Simulation summary

## Zn in place of Si at the (131) twin boundary in C54-phase TiSi₂, 1.37 at./nm² of solute, a < b < c
r2SCAN results
nearest-neighbor Zn-Si distance (shortest): 2.48 Å
nearest-neighbor Zn-Ti distance (shortest): 2.53 Å
net atomic charge of the Zn solute from Bader analysis: -0.30 e
expansion normal to the boundary relative to the clean boundary: -0.04 Å